First-principles data

- Ga2S3 [Cmc21]: r2SCAN+rVV10 (remark: or more) effective hole mass m_h* along the direction of largest mass 50 m₀
- AlGaLiO2N [Cmc21]: a calculation of effective masses (r2SCAN on HSE06's structure, without spin-orbit coupling) (remark: or more) effective hole mass m_h* along the direction of largest mass 50 m₀
- Cu2SrGeSe4 [Ama2]: r²SCAN effective hole mass m_h* along the direction of largest mass 3.90 m₀, energy separation to the next band at the valence band maximum 0.42 eV, smallest separation ΔE_min to the next band for near-edge hole states 0.24 eV, absolute VBM offset between spin channels 0.00 eV
- GaBe8Zn3Te12 [P1]: r²SCAN (remark: or more) effective hole mass m_h* along the direction of largest mass 50 m₀
- CsGaSe2 [C2/c]: r²SCAN effective hole mass m_h* along the direction of largest mass 19.24 m₀, energy separation to the next band at the valence band maximum 0.28 eV, smallest separation ΔE_min to the next band for near-edge hole states 0.12 eV, absolute VBM offset between spin channels 0.00 eV
- RbKNa2Bi2Si2O13C2 [P-1]: r2SCAN+rVV10 (remark: or more) effective hole mass m_h* along the direction of largest mass 50 m₀
- RbKBiBO6C [R-3m]: r2SCAN+rVV10 (remark: or more) effective hole mass m_h* along the direction of largest mass 50 m₀
- MnMg4O5 [I4/m]: r2SCAN+rVV10 (remark: or more) effective hole mass m_h* along the direction of largest mass 50 m₀